## NiAgIn4 [P4/mmm, tetragonal]
r2SCAN results
ρλ product along [001]: 12.80 10⁻¹⁶ Ω m²

## LaNiGe2Si [I4mm, tetragonal]
r2SCAN+rVV10 results
ρλ product along [001]: 46.89 10⁻¹⁶ Ω m²

## CuSe2 [P6_3/mmc, hexagonal]
r2SCAN results
ρλ product along [001]: 12.23 10⁻¹⁶ Ω m²

## LaIr3Ge2 [P6/mmm, hexagonal]
PBEsol results
ρλ product along [001]: 7.081 10⁻¹⁶ Ω m²

## Mg2Y3Zn [P-3m1]
r2SCAN results
ρλ product along [001]: 13.74 10⁻¹⁶ Ω m²

## CaPtSi [P4/nmm]
PBEsol results
ρλ product along [001]: 37.62 10⁻¹⁶ Ω m²

## ZrMo2B2 [I4/mmm, tetragonal], fixed ZrV2B2 cell
r2SCAN results
ρλ product along [001]: 11.44 10⁻¹⁶ Ω m²

## La2Cu2GeSi [P4mm, tetragonal]
r2SCAN results
ρλ product along [001]: 85.76 10⁻¹⁶ Ω m²

## HfTi3Zn2 [P4mm, tetragonal], fixed HfTi3Cu2 cell
r2SCAN results
ρλ product along [001]: 14.31 10⁻¹⁶ Ω m²

## LaAgIn3 [I4mm]
r2SCAN+rVV10 results
ρλ product along [001]: 74.89 10⁻¹⁶ Ω m²

## LaCoGa3 [I4mm], on the lattice of LaCoSi3
PBEsol results
ρλ product along [001]: 18.75 10⁻¹⁶ Ω m²

## SrAgSi3 [I4mm, tetragonal], fixed SrAgGe3 cell
r2SCAN results
ρλ product along [001]: 69.23 10⁻¹⁶ Ω m²

## LaYSeTe [R3m]
PBEsol results
remark: doubtful
ρλ product along [001]: 54.95 10⁻¹⁶ Ω m²

## PdAuAgSn2 [P3m1, trigonal]
r2SCAN results
ρλ product along [001]: 21.77 10⁻¹⁶ Ω m²

## TaNbMo3 [I4mm, tetragonal]
r2SCAN results
remark: doubtful
ρλ product along [001]: 9.802 10⁻¹⁶ Ω m²

## Cu2SbTe [P-6m2, hexagonal]
PBEsol results
ρλ product along [001]: 7.882 10⁻¹⁶ Ω m²

## CaZnSi2 [R-3m, rhombohedral]
PBEsol results
ρλ product along [001]: 30.18 10⁻¹⁶ Ω m²

## Ca3AgGa2 [P4/mmm, tetragonal]
r2SCAN results
ρλ product along [001]: 16.70 10⁻¹⁶ Ω m²

## BaPdZnAs2 [I-4m2, tetragonal]
r2SCAN results
ρλ product along [001]: 29.21 10⁻¹⁶ Ω m²

## LaCuTe [P-6m2, hexagonal]
SG4 results
ρλ product along [001]: 72.21 10⁻¹⁶ Ω m²

## HfTi2InB [P4/mmm, tetragonal]
r2SCAN results
ρλ product along [001]: 15.12 10⁻¹⁶ Ω m²

## Ti2TaMo3 [P3m1, trigonal]
r2SCAN results
ρλ product along [001]: 8.225 10⁻¹⁶ Ω m²

## Ag2Ni3As [R-3m, rhombohedral]
r2SCAN results
ρλ product along [001]: 12.77 10⁻¹⁶ Ω m²

## SrNi2Zn3 [P6/mmm]
r2SCAN results
ρλ product along [001]: 6.889 10⁻¹⁶ Ω m²

## Sr2Pt2InSi [P4mm, tetragonal]
PBEsol results
ρλ product along [001]: 25.80 10⁻¹⁶ Ω m²

## SrCa2LaRh [P4/mmm, tetragonal], fixed SrCa2LaNi cell
PBEsol results
ρλ product along [001]: 19.71 10⁻¹⁶ Ω m²

## Sc2TiAlC [P4/mmm, tetragonal]
r2SCAN results
ρλ product along [001]: 18.03 10⁻¹⁶ Ω m²

## LaCuAl3 [I4mm, tetragonal]
r2SCAN results
ρλ product along [001]: 24.99 10⁻¹⁶ Ω m²

## SrRh2Ge2 [I4/mmm, tetragonal]
PBEsol results
ρλ product along [001]: 15.34 10⁻¹⁶ Ω m²

## MgZr3 [I4/mmm, tetragonal]
r2SCAN results
ρλ product along [001]: 27.62 10⁻¹⁶ Ω m²

## PtCuAl4 [R-3m, rhombohedral]
r2SCAN results
ρλ product along [001]: 10.38 10⁻¹⁶ Ω m²

## La3AlO [P4/mmm, tetragonal]
r2SCAN results
ρλ product along [001]: 19.72 10⁻¹⁶ Ω m²